Simulation summary

a-InGaZnO₄ obtained at a quenching rate of 3 K ps⁻¹, O atom (neighbours Ga at 1.94 Å (which has 5 O), Ga at 1.99 Å (5 O), Zn at 2.06 Å (4 O), In at 2.22 Å (6 O); H at 2.24 Å; 2.24 Å from the defect) at interstitial H (charge 0; as H on metal; nearest metals In at 2.0 Å, Ga at 2.1 Å, Ga at 2.7 Å, Ga at 2.7 Å and In at 2.8 Å) by LAK on r²SCAN geometries (remark: a learned potential made the glass; the structure isn't a minimum in HSE06; this form is never the stable one in HSE06) => isotropic component of the ¹⁷O hyperfine tensor -20.6 MHz, principal value of A(¹⁷O) with the smallest magnitude -5.9 MHz, oxygen-17 principal hyperfine parameter A of intermediate magnitude -5.9 MHz, ¹⁷O hyperfine principal value (largest in magnitude) -50.1 MHz